Computed values

[mBEEF] (100)-oriented HfTi2Al2 surface (P4/mbm, no. 127), 14.7 Å slab (remark: doubtful: it includes the strain energy of another functional's geometry): specific surface energy = 2.0 J/m2
[PBEsol] (110)-oriented Pt5Pd3 surface (P4/mmm, no. 123), 5.9 Å slab: specific surface energy = 2.2 J/m2
[LDA] CaO (burnt lime) (P63/mmc, no. 194), (10-10) surface, 10.3 Å slab (remark: doubtful: it includes the strain energy of another functional's geometry): specific surface energy = 0.9 J/m2 [experiment: CaO (Fm-3m): mean surface energy 1.31 J/m² (296 K, total surface energy, heat of solution)]
[PET-OMAD-S (machine-learned potential)] V3SiC (Pnma), (001) surface, 5.6 Å film: specific surface energy = 2.7 J/m2
[optPBE-vdW] (001)-oriented IrPTe surface (P21/c, no. 14), 9.1 Å slab: specific surface energy = 1.1 J/m2
[PBEsol] (11-20)-oriented Mg2Pb3S4Se surface (R-3m, no. 166), 6.0 Å slab: specific surface energy = 0.6 J/m2
[PET-OMAD-S+D3(BJ) (machine-learned potential)] (100)-oriented Hg2Zn3Te5 surface (I-4m2, no. 119), 6.6 Å slab: specific surface energy = 0.5 J/m2
[PBEsol] (010)-oriented Zr2Ta3Ge4 surface (P21/c, no. 14), 3.5 Å slab: specific surface energy = 2.3 J/m2
[PET-OMat-S (machine-learned potential)] (11-20)-oriented Fe2CoNi4 surface (R3m, no. 160), 6.2 Å slab: specific surface energy = 2.4 J/m2
[MACE-MPA-0 (machine-learned potential)] (110)-oriented Pb3Sn3SeTe5 surface (P2/m, no. 10), 7.7 Å slab: specific surface energy = 0.2 J/m2
[MEAM (force field)] (110)-oriented FeCo5 surface (P4/mmm, no. 123), 3.5 Å slab: specific surface energy = 2.0 J/m2
[HISS] Zr5In (Cmmm), (010) surface, 20.4 Å film (remark: doubtful: it includes the strain energy of another functional's geometry): specific surface energy = 1.9 J/m2
[r2SCAN+rVV10] (110)-oriented ZrIrPdAl surface (F-43m, no. 216), 9.0 Å slab (remark: doubtful: it includes the strain energy of another functional's geometry): specific surface energy = 1.8 J/m2
[PBEsol] (010)-oriented RuAgO4 surface (P-1, no. 2), 9.6 Å slab: specific surface energy = 0.3 J/m2
[r2SCAN] (100)-oriented Cu5Ge surface (C2/m, no. 12), 3.8 Å slab: specific surface energy = 1.7 J/m2
[TPSS] (100)-oriented MgH2OCl2 surface (Pnma, no. 62), 13.2 Å slab (remark: doubtful: it includes the strain energy of another functional's geometry): specific surface energy = 0.2 J/m2
[HSE06] (010)-oriented GaAl2AsSb2 surface (Cm, no. 8), 4.2 Å slab: specific surface energy = 0.5 J/m2
[HISS] Y2GaSi2 (Immm), (100) surface, 4.0 Å film (remark: doubtful: it includes the strain energy of another functional's geometry): specific surface energy = 1.3 J/m2
[HSE06] CoGe (cobalt monogermanide) (Pnma, no. 62), (100) surface, 8.0 Å slab (remark: doubtful: it includes the strain energy of another functional's geometry): specific surface energy = 0.6 J/m2
[SCAN+rVV10] (010)-oriented Cs2Ge3Te5 surface (C2/m, no. 12), 8.7 Å slab (remark: doubtful: it includes the strain energy of another functional's geometry): specific surface energy = 0.3 J/m2
[PBEsol] (110)-oriented YZn4Ga2 surface (Cmmm, no. 65), 11.6 Å slab: specific surface energy = 1.3 J/m2
[PBEsol] (010)-oriented Sr5AgO6 surface (C2/m, no. 12), 15.8 Å slab: specific surface energy = 1.0 J/m2
[HSE06] (100)-oriented Zr4TaC4 surface (I4/m, no. 87), 14.5 Å slab (remark: doubtful: it includes the strain energy of another functional's geometry): specific surface energy = 2.4 J/m2
[vdW-DF2] LaTaO4 (I41/a), (001) surface, 11.5 Å film (remark: doubtful: it includes the strain energy of another functional's geometry): specific surface energy = 0.8 J/m2
[r2SCAN] (010)-oriented Na2TiNi2S4 surface (C2/m, no. 12), 5.2 Å slab: specific surface energy = 0.7 J/m2
[r2SCAN] Ca2MnO4 (dicalcium manganate) (Pbam, no. 55), (010) surface, 4.6 Å slab: specific surface energy = 1.8 J/m2
[SOGGA] Ba4Mg5La (P4/mmm), (110) surface, 11.8 Å film (remark: doubtful: it includes the strain energy of another functional's geometry): specific surface energy = 0.5 J/m2
[HSE06] (001)-oriented monoclinic wolframite-type cupric tungstate surface (P2/c, no. 13), 5.0 Å slab (remark: not the ground state): specific surface energy = 0.6 J/m2
[PBEsol+D3] (001)-oriented Li2AuSn2 surface (I41/amd, no. 141), 14.7 Å slab (remark: doubtful: it includes the strain energy of another functional's geometry): specific surface energy = 1.3 J/m2
[PBEsol] (100)-oriented Nb3AsP2 surface (Fdd2, no. 43), 5.9 Å slab: specific surface energy = 2.3 J/m2
[HSE06] (100)-oriented Ag4In5 surface (C2/m, no. 12), 5.0 Å slab (remark: doubtful: it includes the strain energy of another functional's geometry): specific surface energy = 0.6 J/m2
[HSE06] (110)-oriented AgCu3 surface (P4/mmm, no. 123), 9.5 Å slab (remark: doubtful: it includes the strain energy of another functional's geometry): specific surface energy = 1.1 J/m2